First-principles data

Formula & Space group & System & Functional & Remark & Defect formation energy [eV] \\
\hline
Sn$_{3}$PtS$_{4}$Se$_{4}$ & Pm & neutral Sn vacancy (next to 2 S and 4 Se), 24-atom host supercell, chemical potentials taken from the elemental phases & r²SCAN+D3(BJ) & - & 4.21 \\
In$_{4}$Al$_{2}$P$_{5}$Sb & P1 & neutral Sb self-interstitial, 48-atom host supercell, chemical potentials taken from the elemental phases & LAK & doubtful: it includes the strain energy of another functional's geometry & 5.17 \\
Y$_{5}$C & R$\bar{3}$m & neutral C vacancy, 24-site supercell, μ_Y at the Y-rich limit & PET-MAD-S 1.6 (machine-learned potential) & - & 0.41 \\
Cd7S2Te5 & R3m & neutral Te vacancy (site 4 of 5), 42-atom cell, from the pure elements & MACE-MPA-0 (machine-learned potential) & - & 2.40 \\